DFT results

When CsRbHfI6 (F-43m) is calculated with PET-OMat-S (machine-learned potential) (remark: without LO-TO splitting), the highest phonon wavenumber at q = 0 (without LO–TO splitting) is 144 cm^-1.